Simulation summary

Q: What does r²SCAN give for NbTaSi (Pnma, orthorhombic)?
A: The bulk modulus B0 is 208 GPa.

Q: What does r²SCAN+rVV10 give for SnCaCs₂Br₆ (P2₁/c, monoclinic)?
A: The bulk modulus B0 is 23 GPa.

Q: What does r²SCAN give for Sn₈Ga₁₁Mg₈As₂₇ (I4̄, tetragonal)?
A: The bulk modulus B0 is 59 GPa.

Q: What does r²SCAN give for CoSbTe (P2₁/c, monoclinic)?
A: The bulk modulus B0 is 99 GPa.

Q: What does r²SCAN+U+rVV10 give for TiVO₅H (P2₁/c, monoclinic)?
A: The bulk modulus B0 is 75 GPa.

Task: estimate the r²SCAN+rVV10 result for Li2Mg2GeTe (R-3m).
Answer: bulk modulus B0 41 GPa

Task: estimate the r²SCAN+rVV10 result for BiSn₂Ba₂ (Cmmm, orthorhombic).
Answer: bulk modulus B0 35 GPa

Q: What does r²SCAN+U give for V₈Ni₁₁O₃₂ (P1̄, triclinic)?
A: The bulk modulus B0 is 128 GPa.

Q: What does r²SCAN+rVV10 give for KBaMn3As3 (P4/nmm)?
A: The bulk modulus B0 is 42 GPa.

Q: What does r²SCAN+U give for Ca2Ni3O8 (C2/m)?
A: The bulk modulus B0 is 147 GPa.

Task: estimate the r²SCAN result for GaHfNi₂ (Fm3̄m, cubic).
Answer: bulk modulus B0 176 GPa

Q: What does r²SCAN give for PtRe (P6̄m2, hexagonal)?
A: The bulk modulus B0 is 348 GPa.

Q: What does r²SCAN give for Nb₂Ba₂O₅N (Pm, monoclinic)?
A: The bulk modulus B0 is 178 GPa.

Q: What does r²SCAN give for brownmillerite-type GaMnCa₂O₅ (Ima2, orthorhombic)?
A: The bulk modulus B0 is 140 GPa.

Q: What does r²SCAN give for Al₃BaLiN₄ (P4₂/m, tetragonal)?
A: The bulk modulus B0 is 138 GPa.

Task: estimate the r²SCAN result for Re5CN (P-3m1).
Answer: bulk modulus B0 414 GPa